compound  symmetry  case  theory  valence band maximum below the vacuum level [eV]
(010) HgPb5Te6 surface  C2/m, No. 12  6.8 Å film  DFT (r2SCAN)  4.39